Computed values

| Formula | Case | Method | Remark | Alloy formation energy referenced to the corresponding ZrSnN₂Cl₂ and HfSnN₂Cl₂ sheets [meV/atom] |
|---|---|---|---|---|
| HfZrSn₂N₄Cl₄ | 2D form | HSE06 | doubtful: it includes the strain energy of another functional's geometry | 0.184 |